Computed values

crystal	case	functional	remark	IR intensity per cell with the field normal to the surface [km/mol]
NH2/NH-terminated β-Si3N4(0001) (6.0 NH2 nm⁻², 6.0 NH nm⁻²)	band of the rock of NH2 bonded to Si (the 2nd highest in wavenumber of 3 such; one mode per cell) at the reacting site after the step N-H* + Hf(NMe2)4 → N-Hf(NMe2)3* + HNMe2, cell area 1.5 nm²	r2SCAN+rVV10	not checked against measurements; the product may have lower forms	8.5